Computed values

compound & space group & system & functional & result \\
\hline
Hg5SeTe4 & I-4m2 & +3.6% shear strain between [001] and [110] & r²SCAN & E_strained − E_unstrained 2.690 meV atom⁻¹; shearing stress (τ) 0.699 GPa \\
intermetallic Fe2Ni & Immm & - & PBEsol+DMFT & largest paramagnetic-state d-shell local moment at long times 1.605 μB; largest instantaneous d-shell magnetic moment 2.307 μB; mass enhancement factor 3.392 \\